Simulation summary

| compound | symmetry | method | calculated least direct gap [eV] |
|---|---|---|---|
| Cs2HgSiTe4 | I-42m | DFT-HSE06 | 1.97 |